Simulation summary

monoclinic Sn2Ge3Te5 (Cm, monoclinic), neutral interstitial Cu atom (Cu_i), 40-site supercell, all Δμ = 0 relative to the elemental phases / LDA (remark: doubtful: it includes the strain energy of another functional's geometry) / E_form: 0.9 eV
hexagonal NbMoSi (10-10) (P-62m, hexagonal), 17.9 Å thick / r²SCAN+SOC / surface energy γ: 2.8 J m-2
rhombohedral Ti2Ni3Cu3 (R32, rhombohedral), neutral Ni on the Ti site (Ni_Ti), 32-site supercell, all Δμ = 0 relative to the elemental phases / r2SCAN / E_form: 2.1 eV
TiTaNb3 (C2/m) / TM / N(E) within ~0.2 eV of E_F: 1.516 states/eV per atom
tetragonal PtAg5 (P4/mmm, tetragonal) / PBEsol / N(E) within ~0.2 eV of E_F: 0.339 states/eV per atom
monoclinic Y2Sc3GaN6 (C2/m, monoclinic) / HSE06 / calculated smallest direct gap: 1.599 eV
monoclinic NbV3As4Te4 (C2, monoclinic) / PET-OMat-S (machine-learned potential) / Hill shear modulus: 63.35 GPa / E_Hill: 151.8 GPa / highest Γ-point phonon frequency of the simulation cell: 280.0 cm-1 / enthalpy of mixing ΔH_mix from the Immm end members NbAsTe and VAsTe: 7.329 meV atom⁻¹ / ν_VRH: 0.198 / longitudinal acoustic velocity (polycrystalline average): 4.757 km s⁻¹
rhombohedral Zn2Al3GaSe8 (R-3m, rhombohedral) / PBEsol / bulk modulus K: 73 GPa